Calculated properties

zinc blende SiGe in F-43m, #216, Mn at an interstitial site, an ordered alloy, charge +1, spin 2, about C3v symmetry, nucleus: Mn with 4 Si at 2.40 to 2.52 Å and 6 Ge at 2.81 to 2.83 Å, part of the defect and with the most spin by hybrid DFT (HSE06) -> atomic spin population (Voronoi partitioning) 3.808 electrons, site-projected net spin of s character (PAW sphere) 0.025 electrons, p contribution to the site's PAW-sphere spin magnetisation 0.024 electrons, d-projected spin magnetization within the atom's PAW sphere 3.644 electrons
pre-reaction complex of the gas-phase protolysis WO(NH2)3Cl + NH3 → WO(NH2)4 + HCl, singlet spin state by ωB97M-V//ωB97X-D3(BJ) (remark: not checked against measurements) -> enthalpy at 298 K with respect to the infinitely separated reactants -30.4 kJ/mol